We ran r²SCAN+rVV10 on ordered Rb$_{0.5}$Na$_{0.5}$YCl$_4$ in P2/m, No. 10 and found that its shortest Y–Cl bond length is 2.57 angstrom, its shortest Na–Cl bond length is 2.76 angstrom and its shortest Rb–Cl bond length is 3.08 angstrom.

When hcp Eu in P63/mmc is calculated with DFT (r2SCAN), the free-carrier plasma frequency is 1.62 eV, the rms Fermi velocity ⟨v_F²⟩^(1/2) is 1.76 ×10⁵ m/s, the bulk resistivity × electron mean free path is 38.3 ×10⁻¹⁶ Ω m², the minimum plasma frequency is 1.28 eV, the max. plasma freq. is 1.76 eV and the product of bulk resistivity and mean free path (ρ$_{0λ}$) along the optimal axis is 35.3 ×10⁻¹⁶ Ω m².

When Rb$_2$Nd(NO$_3$)$_5$·4H$_2$O in Cc, No. 9 is calculated with DFT (r2SCAN) (remark: 4f levels left out), the computed E$_g$^dir is 4.15 eV.

We ran DFT (r2SCAN) on Sr$_3$Ag$_2$Sn$_3$ in Cmcm, No. 63 and found that its formation energy per atom is -0.60 eV per atom.

We ran r²SCAN+rVV10 on K3Ce3GeS8 in R-3m and found that its formation energy per atom is -1.72 eV per atom.

When lithium europium tetraphosphate (LiEuP$_4$O$_{12}$) in C2/c, No. 15 is calculated with DFT (r2SCAN), the magnetization is 0.31 T.

When LaCeOs2P2O2 in P4mm is calculated with DFT (r2SCAN), the 4f-projected electron count per Ce site in the occupied bands is 1.1, the Ce 4f-band center vs. E$_F$ (occupied states) is -0.99 eV, the 5d-projected electron count per Os site in the occupied bands is 7.2, the Os 5d-band center vs. E$_F$ (occupied states) is -3.07 eV, the 3p-projected electron count per P site in the occupied bands is 3.4 and the P 3p-band center vs. E$_F$ (occupied states) is -4.77 eV.

We ran r²SCAN+rVV10 on Cs3Sc2HfTe6 in C2/m and found that its volume is 34.8 Å^3/atom.

When Y3MgC in Pm-3m is calculated with DFT (r2SCAN), the PDOS(E$_F$) of yttrium 4d orbitals per eV per atom of Y is 0.50 and the PDOS(E$_F$) of carbon 2p orbitals per eV per atom of C is 0.048.

We ran r²SCAN+U+rVV10 shifted to the HSE06 gap on CsNaVCl$_6$ in C2, No. 5 and found that its refractive index in the long-wavelength limit is 1.75, its optical permittivity ε$_{opt}$ is 3.05, its refractive index at a wavelength of 589 nm is 1.83, its Δn (long-wavelength limit) is 0.034, its optical anisotropy Δn (589 nm) is 0.060 and its direct-transition absorption onset at α = 1 × 10⁴ cm⁻¹ is 2.58 eV.

We ran r²SCAN+SOC on CaCl2 in P42/mnm and found that its r²SCAN bandgap including SOC is 5.92 eV. When CaCl2 (Pnnm) is measured, the band gap is 10.5 eV (single crystal, XPS and quantum yield).

We ran r²SCAN+U on LuV$_2$O$_6$ in P$\bar{1}$, No. 2 and found that its mean Lu Bader volume is 11.8 Å3, its mean V Bader volume is 6.8 Å3 and its mean O Bader volume is 13.3 Å3.